Simulation summary

KRbU2O6 [Fm-3m] | SevenNet-l3i5 (machine-learned potential) | S-wave velocity of the polycrystalline material: 3.027 km s⁻¹ | θD from the mean sound velocity: 394.8 K
Nb₁₀AgAu [C2/m, #12] | PET-MAD-S 1.6 (machine-learned potential) | S-wave velocity of the polycrystalline material: 2.097 km s⁻¹ | θD from the mean sound velocity: 268.9 K